DFT results

HSE06 run on monoclinic HfO₂ [P2₁/c, No. 14], Mo incorporated on the Hf sublattice, charge 0, spin 1, about C1 symmetry, nucleus: Hf with 7 O at 2.04 to 2.24 Å, 3.41 Å from the atom with the most spin (remark: hardly checked against measurements for such a metal; the isotropic part lacks core polarization) finished: ¹⁷⁷Hf A-tensor eigenvalue of smallest magnitude = 4.68 MHz, intermediate-magnitude principal value of the ¹⁷⁷Hf hyperfine tensor = 4.94 MHz, principal component of A(¹⁷⁷Hf) with the largest absolute value = 5.58 MHz
HSE06 run on hafnium zirconium oxide (HfZrO₄) [Pc, No. 7], C incorporated on the O sublattice, polar orthorhombic phase, Hf and Zr in alternate (001) planes, charge +3, spin 1/2, on the O site with 2 Hf and 2 Zr at a mean 2.19 Å, about C1 symmetry, nucleus: Hf with 7 O at 2.04 to 2.27 Å, 4.8 Å from the atom with the most spin (remark: the isotropic part lacks core polarization) finished: ¹⁷⁷Hf A-tensor eigenvalue of smallest magnitude = 11.2 MHz, intermediate-magnitude principal value of the ¹⁷⁷Hf hyperfine tensor = 11.5 MHz, principal component of A(¹⁷⁷Hf) with the largest absolute value = 12.9 MHz